the Al-decorated (10-12)[1-210] symmetric tilt grain boundary in hcp Ru (on Ru sites, solute coverage 1.46 atoms/nm²) was studied in r2SCAN, where its smallest distance between an aluminum atom and any ruthenium atom equals 2.54 angstrom, its Q_Bader of solute Al equals 2.12 e and its solute-induced expansion normal to the boundary (relative to the clean boundary) equals -0.02 angstrom. Within r2SCAN+rVV10, (2,4-dimethylpentadienyl)(ethylcyclopentadienyl)ruthenium adsorbed on α-cristobalite SiO2(101) with 4.9 single silanols per nm² (coverage 0.61 per nm², intact) is found to have a Bader net charge on the adsorbed molecule or its fragments of 0.08 e and a ΔE_vac on adsorption of -0.70 eV. The reaction Ru(tmm)(CO)3 → Ru(tmm)(CO)2* + CO* (Ru(tmm)(CO)3 = tricarbonyl(trimethylenemethane)ruthenium) on clean Mo(110) surface (10 Pa gas pressure, 1.12 nm² cell) was studied in transition-state theory on rev-vdW-DF2//r2SCAN+rVV10 (remark: this method missed its lab check on sticking probabilities; a lower path may exist; the adsorbed molecule has a nearly broken bond), where its common logarithm of the forward reaction rate coefficient (per second, from the adsorbed state) at 250 °C equals 9.6. Within ωB97M-V//ωB97X-D3(BJ), the gas-phase dissociation Zn(SiH3)2⁻ → Zn(SiH3) + SiH3⁻ (remark: not checked against measurements) is found to have a D(0 K) of 1.86 eV. Fe on Si's site in β-Si3N4 (P63/m) (charge -2, spin 2, about Cs symmetry, nucleus: Si with 4 N at 1.65 to 1.75 Å, 2.99 Å from the atom with the most spin) was studied in DD-PBE0 on HSE06 geometries (remark: the isotropic part lacks core polarization), where its ²⁹Si isotropic hf coupling (Axx + Ayy + Azz)/3 equals -0.42 MHz and its b(²⁹Si) (A∥ = a + 2b) equals -0.55 MHz. interstitial B at the Σ7 (321)[-111] symmetric tilt grain boundary in CsCl-type NiAl (0.92 nm² per solute atom) was studied in PBEsol (remark: not checked against measurements), where its ΔE_seg for the preferred segregation site, vs an interstitial site in bulk NiAl (<0 = bound) equals -2.72 eV. The reaction O-[C3H9Si]* + HfCl4 → O-HfCl3* + [C3H9Si]Cl at a full inhibitor layer of (dimethylamino)trimethylsilane (bound by SiMe3(NMe2) + H* → SiC3H9* + C2H7N; 2.5 per nm²) on amorphous Si2N2O substrate exposing 1.7 NH2, 3.4 OH and 3.4 NH sites per square nanometer (10 Pa gas pressure, 1.18 nm² cell) was studied in transition-state theory on optB88-vdW//r2SCAN+rVV10 (remark: not checked against measurements; its edge-sharing tetrahedra may be unusually reactive; one patch of a glass that a learned potential made; the slab has a lower form; with estimated vibrations), where its Arrhenius parameter Ea for the rate constant from the adsorbed state at 250 °C equals 1.97 eV, its common logarithm of the forward reaction rate coefficient (per second, from the adsorbed state) at 250 °C equals -5.9, its log10(k_−1/s⁻¹) for the reverse step at 250 °C equals 1.6, its log10 of the rate coefficient for desorption of the gaseous product in s⁻¹ at 250 °C equals 13.0 and its log10 of the reactive sticking coefficient at 250 °C equals -19.4. the hydrolysis of the Si–H bond of the silicon cluster model SiH(SiH3)2-H in water (+4 explicit H2O, pure H2O, associative) was studied in ωB97M-V/C-PCM//B3LYP-D4 (remark: this method missed its lab check; in ωB97M-V/SMD it lies below a neighboring minimum, so is no barrier from that side), where its free energy of TS1 with respect to the isolated reactants at 25 °C (Si–O formation with 2 H transfers) equals 125.1 kJ/mol.